DFT results

Task: estimate the PET-OMAD-S (machine-learned potential) result for zinc-blende SiGe [F-43m] (-1.2% biaxial strain in the (110) plane).
Answer: lowest zone-center optical phonon frequency (negative if imaginary) 407.7 1/cm

Task: estimate the SCC-DFTB (tight binding) result for hexagonal diamond Si [P6_3/mmc] (-0.75% biaxial strain in the (0001) plane).
Answer: lowest zone-center optical phonon frequency (negative if imaginary) 125.1 1/cm

Q: What does MACE-MPA-0 (machine-learned potential) give for ordered HgS0.5Se0.5 [P3m1] (-1.2% biaxial strain in the (0001) plane)?
A: The lowest zone-center optical phonon frequency (negative if imaginary) is 23.13 1/cm.

Task: estimate the PET-MAD-S 1.6 (machine-learned potential) result for CN2Ti2V [Imm2].
Answer: lowest zone-center optical phonon frequency (negative if imaginary) 176.7 1/cm

Q: What does PBE give for hexagonal CrSi2 (+1.2% uniaxial strain along [0001])?
A: The lowest zone-center optical phonon frequency (negative if imaginary) is 202.6 1/cm.

Q: What does MACE-MPA-0 (machine-learned potential) give for CdO3Sn [R32]?
A: The lowest zone-center optical phonon frequency (negative if imaginary) is 74.99 1/cm.

Task: estimate the revPBE+D3(BJ) result for hcp Ag [P63/mmc] (-3% biaxial strain in the (0001) plane, other dimensions held).
Answer: lowest zone-center optical phonon frequency (negative if imaginary) 78.78 1/cm

Task: estimate the PET-OMat-S (machine-learned potential) result for AgGaSTe [Aem2].
Answer: lowest zone-center optical phonon frequency (negative if imaginary) -29.75 1/cm

Q: What does PET-OMat-S (machine-learned potential) give for C5Mo2NbTa2 [I4/mmm]?
A: The lowest zone-center optical phonon frequency (negative if imaginary) is 76.16 1/cm.

Task: estimate the PBE+D3(BJ) result for HfSSe [P2/m].
Answer: lowest zone-center optical phonon frequency (negative if imaginary) 58.28 1/cm

Q: What does GFN1-xTB (tight binding) give for ordered AlP0.25As0.75 [Pmm2]?
A: The lowest zone-center optical phonon frequency (negative if imaginary) is 57.55 1/cm.

Task: estimate the PET-OMAD-S (machine-learned potential) result for O5TiW [Amm2].
Answer: lowest zone-center optical phonon frequency (negative if imaginary) -354.1 1/cm